Simulation summary

Task: estimate the r2SCAN-D4//ωB97X-D3(BJ) result for the gas-phase reaction SiCl3(CH2CH2CH3) + cyclo[OSiH2OSiH2] → SiCl2(CH2CH2CH3)(OSiH2OSiH2Cl) (second reactant: a molecular model of a siloxane ring of two Si; surface modeled: silica) (remark: not checked against measurements).
Answer: reaction enthalpy at 298 K -157.7 kJ/mol

Task: estimate the CCSD(T)//ωB97X-D3(BJ) result for the gas-phase silylation reaction SiCl4 + SiHCl3 → Si2Cl6 + HCl (remark: not checked against measurements).
Answer: reaction enthalpy at 298 K 91.1 kJ/mol

Q: What does ωB97M-V//PBE0-D3(BJ) give for the gas-phase reaction SbH2(SiMe3) → SbH + SiHMe3 (remark: not checked against measurements)?
A: The reaction enthalpy at 298 K is 118.4 kJ/mol, the Gibbs energy of reaction at 298 K and 1 bar is 80 kJ/mol, the Gibbs energy of reaction at 500 K and 1 bar is 54 kJ/mol and the Gibbs energy of reaction at 700 K and 1 bar is 27 kJ/mol.

Task: estimate the ωB97M-V//ωB97X-D3(BJ) result for the gas-phase reaction Al(CH3CH(CH3)O)(CH3)2 + Si(NH2)(OSiH3)3 → Al(NHSi(OSiH3)3)(CH3CH(CH3)O)(CH3) + CH4 (second reactant: a molecular model of an amino group on oxide; surface modeled: silicon oxynitride) (remark: not checked against measurements; the new group bends back onto the metal, which a surface may not allow).
Answer: reaction enthalpy at 298 K -134.8 kJ/mol, Gibbs energy of reaction at 100 °C and 1 bar -95.3 kJ/mol, Gibbs energy of reaction at 200 °C and 1 bar -85.0 kJ/mol, Gibbs energy of reaction at 300 °C and 1 bar -74.6 kJ/mol and Gibbs energy of reaction at 400 °C and 1 bar -64.3 kJ/mol

Q: What does PBE0-D3(BJ) give for the gas-phase reaction Cu(iPr-amd) + H2O → Cu(OH) + HiPr-amd (iPr-amd: N,N'-diisopropylacetamidinato) (remark: not checked against measurements)?
A: The reaction enthalpy at 298 K is 47.6 kJ/mol and the reaction entropy at 298 K and 1 bar is 22 J/(mol K).

Task: estimate the r2SCAN-D4//PBE0-D3(BJ) result for the gas-phase reaction Zr(CH3O)(MeCp)2(CH3) → Zr(CH3O)(MeCp)(CH3) + MeCp (remark: not checked against measurements).
Answer: reaction enthalpy at 298 K 362.2 kJ/mol

Task: estimate the r2SCAN+rVV10//PBE0-D3(BJ) result for the gas-phase reaction cyclo[C(O)CH2CHCHCHCHCHCH] → cyclo[C(O)CHCHCHCHCHCHCH] + H (remark: a species has a lower, rearranged form).
Answer: reaction enthalpy at 298 K 336.2 kJ/mol

Task: estimate the CCSD(T)//PBE0-D3(BJ) result for the gas-phase reaction PtMe2(cod) + H2O → PtMe(OH)(cod) + CH4 (cod: 1,5-cyclooctadiene) (remark: not checked against measurements).
Answer: reaction enthalpy at 298 K -24.5 kJ/mol

Q: What does PBE0-D3(BJ) give for the gas-phase reaction Al(CH3CH2CH2CH2)(CH3)2 → Al(C2H5)(CH3)2 + C2H4 (remark: not checked against measurements)?
A: The reaction enthalpy at 298 K is 119.4 kJ/mol and the reaction entropy at 298 K and 1 bar is 178 J/(mol K).

Q: What does r2SCAN-D4//PBE0-D3(BJ) give for the gas-phase reaction AlHF2 → AlF + HF (remark: the same calculation in ωB97M-V missed its lab check)?
A: The reaction enthalpy at 298 K is 252.5 kJ/mol.

Task: estimate the ωB97M-V//PBE0-D3(BJ) result for the gas-phase reaction CuF → Cu + F.
Answer: reaction enthalpy at 298 K 414.4 kJ/mol

Q: What does ωB97M-V//ωB97X-D3(BJ) give for the gas-phase reaction RuO4 + Si(CH3)(OSiH3)3 → RuO3(OSi(OSiH3)3)(CH3) (second reactant: a molecular model of a methyl; surface modeled: a low-k organosilicate) (remark: not checked against measurements; a species has a lower, rearranged form)?
A: The reaction enthalpy at 298 K is -29.6 kJ/mol, the Gibbs energy of reaction at 100 °C and 1 bar is 33.6 kJ/mol, the Gibbs energy of reaction at 200 °C and 1 bar is 50.9 kJ/mol, the Gibbs energy of reaction at 300 °C and 1 bar is 68.1 kJ/mol and the Gibbs energy of reaction at 400 °C and 1 bar is 85.1 kJ/mol.

Q: What does CCSD(T)//PBE0-D3(BJ) give for the gas-phase reaction S(NEtMe)2 → S(NHMe)(NEtMe) + C2H4 (remark: not checked against measurements)?
A: The reaction enthalpy at 298 K is 80.6 kJ/mol.

Q: What does PBE0-D3(BJ) give for the gas-phase reaction SiH2(NMe2)2 + NH3 → SiH2(NH2)(NMe2) + HNMe2 (remark: not checked against measurements)?
A: The reaction enthalpy at 298 K is 6.1 kJ/mol and the reaction entropy at 298 K and 1 bar is 28 J/(mol K).

Q: What does r2SCAN-D4//PBE0-D3(BJ) give for the gas-phase reaction GaCl2(OiPr) → GaCl2(OH) + propene (remark: not checked against measurements)?
A: The reaction enthalpy at 298 K is 65.4 kJ/mol.

Task: estimate the PW6B95-D3(BJ)//ωB97X-D3(BJ) result for the gas-phase insertion Si(CH3)3(N(CH3)2) + SiF2 → CH3N(CH3)Si(CH3)2SiF2CH3.
Answer: reaction enthalpy at 298 K -133.4 kJ/mol